compound & symmetry & case & method & remark & result \\
\hline
C$_{4}$DyLaNi$_{2}$ & Amm2 & (001) biaxial strain, ε = +1.2% & PBEsol & - & DOS within ~0.2 eV of E$_{F}$ 0.987 states/eV per atom; spin polarization near the Fermi level -70.18 %; highest spin magnetic moment among all atomic sites 4.697 μ_B; strain energy 2.928 meV/atom; mean in-plane normal stress in the tension-positive convention 3.055 GPa \\
CdHg$_{5}$Se$_{6}$ & Pm & - & PET-OMat-S (machine-learned potential) & - & K$_{0}$ 41 GPa \\
C$_{5}$Si$_{4}$Sn & R3m & - & PET-OMAD-S+D3(BJ) (machine-learned potential) & - & K$_{0}$ 198 GPa \\
Re$_{2}$S$_{3}$Te & Pmn2$_{1}$ & - & rev-vdW-DF2 & - & ΔH$_{f}$ -0.2 eV/atom \\
Ru$_{2}$TaTi & P4/mmm & under uniaxial strain of +2% in the [001] direction, other dimensions fixed & PET-OMat-S (machine-learned potential) & - & lowest zone-centre optic mode frequency (negative when imaginary) 119.3 cm⁻¹ \\
ZrTiO4 & P21/m & at 9 GPa & r2SCAN & - & effective mass of electrons 1.76 m_0 \\
B$_{8}$CrFe & P2/m & uniaxial strain ∥ [100]: -3% & PBE & doubtful & DOS within ~0.2 eV of E$_{F}$ 0.153 states/eV per atom \\
GaN$_{3}$Sc$_{2}$ & P4/mmm & keeping the Sc$_{2}$AlN$_{3}$ lattice & HSEsol & - & calculated smallest valence-to-conduction band gap at the same k-point 1.111 eV \\
WV2ReS8 & P-6m2 & - & PBE+D3(BJ) & - & mass density 6.056 g/cc; average distance from each atom to its closest neighbor 2.369 Å; lattice parameter along the a axis 3.150 Å; cell parameter along the c axis 23.25 Å; V-site bond length averaged over the 6 nearest neighbours 2.342 Å \\
HgMgSeTe & P3m1 & - & PBEsol & - & volume 31 Å³/atom \\
sodium nitrate & R32 & - & PBE & - & calculated band gap 2.8 eV \\
InAl5Sb6 & Pmm2 & - & PBEsol & - & ΔH$_{f}$ -0.1 eV/atom \\